compound	space group	system	functional	remark	result
gas-phase reaction MoH2Cp2 + SiCl(OSiH3)3 → MoH2CpCl + Si(OSiH3)3(cyclo[CHCHCHCHCH])	-	second reactant: a molecular model of a chloride; surface modeled: silica	r2SCAN-D4//ωB97X-D3(BJ)	not checked against measurements; the saddle lies below the separated products	activation enthalpy at 298 K (from separated reactants, singlet path) 175.5 kJ/mol
gaseous SH⁻	-	singlet, anion of: sulfanyl radical	ωB97X-D3(BJ)	-	Hirshfeld charge on the S atom -0.95 e; Hirshfeld charge on the H atom -0.05 e
am-SiO2 with a surface OH concentration of 4.1 per nm²	-	Si atom (in C6H16NSi; bonded to N and 2 C, and to O of the surface) of the adsorbed product of the step O-H* + SiMe3(NEt2) → O-SiMe2(NEt2)* + CH4, at a coverage of 0.69/nm²	PBEsol ΔSCF on r2SCAN+rVV10 geometries	not checked against measurements; one small patch, and a learned potential made the glass; the surface is metastable, as it has a lower form; the product may have lower forms	core-level Si 2p3/2 binding-energy shift (relative to Si bonded to N and 3 C in gaseous SiMe3(NEt2)) 1.10 eV
dissociation of an isolated CH2FBr molecule into CH2Br and F⁻ upon capture of a free electron	-	-	CCSD(T)//ωB97X-D3(BJ)	not checked against measurements	thermochemical threshold energy at 0 K 1.30 eV
(110) BCC Mo/(111) FCC Ir stack	-	sequence from the lowest layer up, 11:12 near-coincidence of surface cells, strains within 1.8%, 13° rotation between one crystal's close-packed rows and the next's	r²SCAN	an idealized interface	net Bader charge per area of the lower Mo 4.9 e/nm²; net Bader charge per area of the upper Ir -4.9 e/nm²
Al	Fm-3m, No. 225	decohesion at a (111) layer of beryllium atoms substituting for aluminum, Γ_Be = 3.63 nm⁻² (1 per 4 primitive 2D cells), cell charge q = 0, cleaved between atomic planes spaced by 2.30 Å	r²SCAN	this method missed its lab check	change in the relaxed work of separation per Be atom (its segregation energy from the crystal to the new surface, negative if it embrittles) 0.17 eV; relative change in the relaxed work of separation (from the pure crystal's) 5.4 %
K + Tc system (two neutral atoms in free space)	-	for the lowest-energy unrestricted determinant found	scalar-relativistic LDA	unlike r2SCAN's	net number of unpaired spins (0.35 Å apart) 2; net number of unpaired spins (1.5 Å apart) 2; net number of unpaired spins (1.6 Å apart) 2; net number of unpaired spins (2 Å apart) 2
a bilayer of MoSSe (S-Mo-Se from the bottom) on MoSSe (Se-Mo-S from the bottom) with its upper layer shifted 5/12 of the cell's long diagonal from AbA AcA stacking	-	sites lettered from the bottom, anions in capitals, AbA BaB is at 1/3	r2SCAN+rVV10	not checked against measurements	energy relative to AbA BaB stacking 8.71 meV per unit cell; interlayer spacing between the facing atomic planes 3.151 Å
(-111) face of bare monoclinic HfO2	-	ordered monolayer of the phosphonic acid C6H7O3P (R-PO(OH)2 → RPO3H* + H*, R = phenyl, H* on a surface anion), grafting density 2.29 molecules/nm², 1 per simulation cell	rev-vdW-DF2	protons moved, so the layer isn't quite the equation's product	mean number of bonds to the surface 3 per molecule; mean bond length from the molecule's O to the surface's Hf 2.14 Å
pyridine adsorbed on AlN(0001), with NH2 on three in four of the top Al atoms and NH3 on the rest	-	coverage 1.00 × 10¹⁴ cm⁻², molecular state	r2SCAN+rVV10	not checked against measurements; the slab has an unscreened polarization field	adsorption energy (negative if bound) -0.53 eV
substitutional Zn at the In site with added H near the interface between amorphous Al2O3 and bixbyite In2O3(001)	-	at a depth of 3.9 Å from interface 1 in bixbyite In2O3	TASK	one site in one model; shallow levels aren't counted	stable charge across the gap of bixbyite In2O3 0.00 e
HfCl3/HfSi(210) adsorption system (Si-terminated surface, crystal axes chosen so that b < c < a)	-	-	optB88-vdW//rev-vdW-DF2	the same calculation in rev-vdW-DF2 missed its lab check on binding energies	harmonic free energy of adsorption at 10 Pa (200 °C) -2.44 eV; harmonic free energy of adsorption at 10 Pa (300 °C) -2.16 eV; harmonic free energy of adsorption at 10 Pa (400 °C) -1.88 eV
dissociation of gaseous InH3(C2H4) into InH3 and C2H4	-	-	ωB97M-V//ωB97X-D3(BJ)	not checked against measurements	bond dissociation energy at 0 K 0.33 eV
gaseous Si(GeH3)(OMe)3	-	name: (germyl)trimethoxysilane	r2SCAN-D4//ωB97X-D3(BJ)	not checked against measurements; the ion is at best metastable	adiabatic electron affinity -0.36 eV; anion vertical detachment energy 1.00 eV
unsupported 8-cation-layer (111) slab cleaved from ferroelectric o-Hf0.5Zr0.5O2 (Pca21)	-	spontaneous polarization along c, Hf/Zr/Hf/Zr plane sequence, bare slab	r2SCAN+rVV10	not checked against measurements; the k-mesh can miss a band edge	electron affinity (from the bulk band edge, polarization's positive face) 1.20 eV; electron affinity (from the bulk band edge, polarization's negative face) 4.31 eV
wurtzite GaN with 8.33% Be and 8.33% Ge on the cation sublattice	-	no applied stress, one SQS realization with cell contents Ga40Be4Ge4N48	r2SCAN+rVV10	-	mean Born effective charge of Ga (perpendicular to c) 2.63 e; mean Born effective charge of Ga (along c) 2.77 e; mean Born effective charge of Be (perpendicular to c) 1.85 e; mean Born effective charge of Be (along c) 1.96 e; mean Born effective charge of Ge (perpendicular to c) 3.12 e; mean Born effective charge of Ge (along c) 3.13 e